Calculated properties

With r²SCAN, we obtain for La3Cu2Zn9 (Immm) an electrons per atom (filled shells, Zn 3d) of 10 and a band centre from the Fermi level (filled shells, Zn 3d) of -7.42 eV.